La6CuSe5 (C2/m), (010)-oriented surface, t_film = 12.7 Å | HSEsol | calculated band gap: 0.0 eV
Rh3Pt (I4/mmm) | HSEsol | calculated band gap: 0.0 eV